{"formula": "TiN(111) with a full monolayer of O at the next-layer N lattice sites and 1/3 ML H bonded to O", "case": "aniline adsorbed, 0.93 nm² supercell", "xc": "RPBE//r2SCAN+rVV10", "remark": "not checked against measurements", "molecular adsorption energy (negative if bound) [eV]": -0.02}